DFT results

crystal  case  theory  remark  bulk-referenced electron affinity (average of the two surfaces) [eV]
unsupported (010) nanosheet comprising 6 cationic layers of m-HfO₂ (P21/c)  2 HCl adsorbed on each surface per 26 Å² cell  HSE06 on r2SCAN+rVV10 geometries  not checked against measurements; sensitive to the arrangement of H; the k-mesh can miss a band edge  3.53
unsupported (100) nanosheet comprising 6 cationic layers of m-ZrO₂ (P21/c)  biaxially strained by +1.5%, no adsorbates  HSE06 on r2SCAN+rVV10 geometries  not checked against measurements; the k-mesh can miss a band edge  3.41